{"formula": "Mo2RuTe4", "sg": "P-1", "case": "(001) surface, 14.1 Å film", "xc": "LDA", "EA [eV]": 4.85}
{"formula": "cadmium(II) oxide (111) surface", "sg": "Pm-3n, no. 223", "case": "5.4 Å slab", "xc": "r2SCAN+rVV10", "EA [eV]": 4.44}
{"formula": "Ag2GaBS4", "sg": "I-4", "case": "(100) surface, 5.5 Å film", "xc": "r2SCAN+rVV10", "EA [eV]": 3.79}
{"formula": "BaYNO (110) surface", "sg": "Pca2_1, no. 29", "case": "10.9 Å slab", "xc": "HSE06", "EA [eV]": 0.85}
{"formula": "Ba2InPbP", "sg": "P21/m", "case": "(010) surface, 4.7 Å film", "xc": "PBEsol", "EA [eV]": 2.25}
{"formula": "antimony sulfide", "sg": "P-1, no. 2", "case": "sheet, 1-layer", "xc": "HSE12s", "EA [eV]": 3.03}
{"formula": "CaPb2O2Cl2", "sg": "C2/m, no. 12", "case": "sheet, 1-layer", "xc": "rVV10", "EA [eV]": 3.25}
{"formula": "Ba4As2O (100) surface", "sg": "I4mm, no. 107", "case": "10.1 Å slab", "xc": "HSE06", "EA [eV]": 1.34}